Calculated properties

When cubic In2O in Pn-3m is calculated with PBE, the frequency of the lowest Γ-point optical mode (negative values denote imaginary frequencies) is -88.44 cm-1.